r2SCAN+rVV10 with dielectric-dependent hybrid r2SCAN band edges predicts that the InGaAs2(112) [zincblende (110)]/BeTe(110) heterojunction (remark: not checked against measurements) has a valence-band offset (film minus the substrate) of 0.49 eV and a conduction-band offset (film minus the substrate) of -1.64 eV.
r2SCAN+rVV10 gives a BiI3(0001)/InS(010) stack a W_sep of 0.12 J/m^2, a minimum interfacial distance of 3.62 Å and an interfacial dipole shift of -0.27 eV.
r2SCAN+rVV10 gives the interface between Na(110) and rock salt-structured TiC(001) a W_sep of 1.00 J/m^2, an adhesion energy W_ad (capped at twice the metal's surface energy) of 0.53 J/m^2, a contact angle of 0 deg and a metal–substrate distance of 2.50 Å.
r2SCAN+rVV10 with HSE06 band edges gives a Ta4AlC3(0001)/Ba3P2O8(0001) Schottky contact (remark: this method failed a lab check: a barrier's change between two metals on one substrate) a φ_Bn of 4.74 eV and a φ_Bp of 2.32 eV.